Calculated properties

the gas-phase dissociative ionization e⁻ + MoO2Cl(OtBu) → MoOCl(OtBu)⁺ + O + 2 e⁻ by B2GP-PLYP-D3(BJ)//ωB97X-D3(BJ) (remark: not checked against measurements) -> thermochemical threshold at 0 K 14.29 eV
gas-phase dissociative electron attachment e⁻ + In(MeCp)Me2 → In(MeCp)Me⁻ (rearranged) + CH3 by ωB97M-V//ωB97X-D3(BJ) (remark: not checked against measurements) -> thermochemical threshold at 0 K 0.78 eV
gas-phase dissociative electron attachment e⁻ + InMe3(thf) → InMe2(thf)⁻ (as loosely held pieces) + CH3, thf: tetrahydrofuran by ωB97M-V//ωB97X-D3(BJ) (remark: not checked against measurements) -> thermochemical threshold at 0 K 1.85 eV
dissociative (e,2e) reaction of gas-phase SnCl2I2 leading to neutral SnClI2 and the Cl⁺ ion by B2GP-PLYP-D3(BJ)//ωB97X-D3(BJ) (remark: not checked against measurements) -> thermochemical threshold at 0 K 16.25 eV
gas-phase dissociative electron attachment e⁻ + SiMe(NCO) → Si(NCO) + CH3⁻ by CCSD(T)//ωB97X-D3(BJ) (remark: not checked against measurements) -> thermochemical threshold at 0 K 3.06 eV
gas-phase dissociative electron attachment e⁻ + HfCl3(NMe2) → HfCl3 + NMe2⁻ by ωB97M-V//ωB97X-D3(BJ) (remark: not checked against measurements) -> thermochemical threshold at 0 K 3.74 eV
the gas-phase dissociative electron attachment e⁻ + MoHCl3 → MoHCl2 + Cl⁻ by ωB97M-V//ωB97X-D3(BJ) (remark: not checked against measurements) -> thermochemical threshold at 0 K 0.23 eV
gas-phase ion-pair formation e⁻ + HfMeCl3 → HfCl3⁺ + CH3⁻ + e⁻ by CCSD(T)//ωB97X-D3(BJ) (remark: not checked against measurements) -> thermochemical threshold at 0 K 11.08 eV
gas-phase ion-pair formation e⁻ + BCl3(NHMe2) → BCl2(NHMe2)⁺ + Cl⁻ + e⁻ by B2GP-PLYP-D3(BJ)//ωB97X-D3(BJ) (remark: not checked against measurements) -> thermochemical threshold at 0 K 6.57 eV
gas-phase EI fragmentation ZrOI + e⁻ → [ZrO]⁺ + I + 2e⁻ by PBE0-D3(BJ)//ωB97X-D3(BJ) (remark: not checked against measurements) -> thermochemical threshold at 0 K 10.21 eV
gas-phase dissociative ionization e⁻ + BMe3(PH3) → BMe3⁺ + PH3 + 2 e⁻ by PBE0-D3(BJ)//ωB97X-D3(BJ) (remark: not checked against measurements) -> thermochemical threshold at 0 K 9.76 eV
dissociative attachment of a free electron to ZrClBr (gas phase, products ZrCl⁻ and Br) by r²SCAN-D4//ωB97X-D3(BJ) (remark: not checked against measurements) -> thermochemical threshold at 0 K 3.75 eV
gas-phase ion-pair formation e⁻ + ZnEt2(PMe3) → ZnEt(PMe3)⁺ + C2H5⁻ + e⁻ by PBE0-D3(BJ)//ωB97X-D3(BJ) (remark: not checked against measurements) -> thermochemical threshold at 0 K 7.47 eV
dissociative attachment of a free electron to ICN (gas phase, products CN⁻ and I), parent molecule: cyanogen iodide by PBE0-D3(BJ)//ωB97X-D3(BJ) (remark: not checked against measurements) -> thermochemical threshold at 0 K -0.40 eV
gas-phase dissociative ionization e⁻ + Si(NEtMe)(OMe)2 → Si(OMe)2 + NEtMe⁺ (rearranged) + 2 e⁻ by r²SCAN-D4//ωB97X-D3(BJ) (remark: not checked against measurements) -> thermochemical threshold at 0 K 7.34 eV
gas-phase dissociative ionization e⁻ + Hacnac → CH3NHC(CH2)CHC(O)CH3⁺ (rearranged) + H + 2 e⁻, parent molecule: 4-methylamino-3-penten-2-one by CCSD(T)//ωB97X-D3(BJ) -> thermochemical threshold at 0 K 10.82 eV
gas-phase EI fragmentation RuI3 + e⁻ → [RuI2]⁺ + I + 2e⁻ by CCSD(T)//ωB97X-D3(BJ) (remark: not checked against measurements; includes a large, rough spin-orbit shift; a ground state's spin is unsure) -> thermochemical threshold at 0 K 10.37 eV
dissociative (e,2e) reaction of gas-phase RhH(PF3)3 leading to neutral Rh(PF3)3 and the H⁺ ion by B2GP-PLYP-D3(BJ)//ωB97X-D3(BJ) (remark: not checked against measurements) -> thermochemical threshold at 0 K 16.73 eV
dissociative attachment of a free electron to Ta(CF3)Cl4 (gas phase, products Ta(CF3)Cl3⁻ and Cl) by B2GP-PLYP-D3(BJ)//ωB97X-D3(BJ) (remark: not checked against measurements) -> thermochemical threshold at 0 K 1.64 eV
dissociative ionization of gaseous Sc(SH)3 to Sc(SH)2⁺ + SH + 2e⁻ by electron impact by B2GP-PLYP-D3(BJ)//ωB97X-D3(BJ) (remark: not checked against measurements) -> thermochemical threshold at 0 K 10.70 eV
SH⁻ + V(SH)2 fragmentation channel in DEA to gaseous V(SH)3 by B2GP-PLYP-D3(BJ)//ωB97X-D3(BJ) (remark: not checked against measurements) -> thermochemical threshold at 0 K 0.70 eV
dissociative attachment of a free electron to CF3OO (gas phase, products CF3O⁻ and O), parent molecule: trifluoromethylperoxyl radical by B2GP-PLYP-D3(BJ)//ωB97X-D3(BJ) (remark: not checked against measurements) -> thermochemical threshold at 0 K -2.07 eV
gas-phase dissociative electron attachment e⁻ + WEtF5 → WEtF4⁻ + F by PBE0-D3(BJ)//ωB97X-D3(BJ) (remark: not checked against measurements) -> thermochemical threshold at 0 K 2.40 eV
ion-pair production in the gas phase (e + CCl2I2 → CCl2I⁺ + I⁻ + e) by CCSD(T)//ωB97X-D3(BJ) (remark: not checked against measurements) -> thermochemical threshold at 0 K 6.48 eV